At the GGA-PBEsol level, Cu7MgO8 in Pm (remark: doubtful) shows a formation energy of -0.74 eV/atom. At the rev-vdW-DF2 level, Mo2W in Fmmm (-2% biaxial strain in the (100) plane) shows a theoretical band gap of 0.00 eV.